According to transition-state theory on rev-vdW-DF2//r2SCAN+rVV10 (no better than guessing on published processes), the initial uptake of bis(ethylcyclopentadienyl)ruthenium after the inhibitor hexafluoroacetylacetone (enol) (100 Pa; a full layer wherever it stays) on bare TiN(100) substrate compared with an amorphous Si3N4 substrate exposing 4.3 NH2 and 4.3 NH sites per nm² (under 10 Pa of precursor) (remark: this method missed its lab check on sticking probabilities; first steps on ideal surfaces, not a film's selectivity; one patch of a glass that a learned potential made; the slab has a lower form; this approach missed its lab check on selectivity; uptake on TiN(100) may be too low) has a log₁₀ of the uptake selectivity ratio, TiN(100) over Si3N4, at 150 °C of -0.7, a log₁₀ of the uptake selectivity ratio, TiN(100) over Si3N4, at 250 °C of -1.5 and a log₁₀ of the uptake selectivity ratio, TiN(100) over Si3N4, at 350 °C of -1.9.